Simulation summary

diamond cubic Si, (110) slab, H-passivated thin film, t = 9.7 Å; PBE; calculated minimum direct energy gap 1.084 eV; vs expt.: bulk Si (Fd-3m): smallest direct gap = 3.48 eV
Na2LiS3 in Amm2, No. 38; PBEsol; E_form -0.85 eV atom⁻¹
HgP4 in P2_1/c, No. 14, (010) slab, film thickness 15.6 Å; PBEsol; conduction band minimum below the vacuum level 4.52 eV
Ta2SSe3 in Pm, sheet, 1 layer; rev-vdW-DF2; calculated VBM–CBM gap 0.00 eV
Na2H6SeSO10 in P1; r2SCAN; θ_D from elastic constants 344.9 K
Ru2Rh3CoAl6 in Pmmm, No. 47; PBE; density of electronic states g(E) within roughly 0.4 eV on either side of the Fermi level 0.332 states/eV per atom
NiAl5 in C2/m, No. 12, (100) slab, film thickness 6.7 Å; PBE; density of electronic states g(E) within roughly 0.2 eV on either side of the Fermi level 0.495 states/eV per atom
InGaSbBi in R3m, (11-20) surface, 9.1 Å film; WC; conduction band minimum below the vacuum level 3.94 eV
Sn4SSe7 in Pm, No. 6; r2SCAN+D3(BJ)-ATM; cell volume per atom 26.2 Å^3/atom
InBi, thin (110)-oriented layer, ≈10 Å thick, Bi → P substitution at the outermost Bi sites; HSE06; ionisation energy 4.96 eV
Ti3Fe5 in Im-3m, No. 229; EAM (force field); K_0 153 GPa
Ta3Nb2VC3 in P3m1, No. 156, substitutional Hf impurity at the Nb site (site 1 of 2), substituted fraction x = 1/8; r2SCAN; density of electronic states g(E) within roughly 0.4 eV on either side of the Fermi level 0.367 states/eV per atom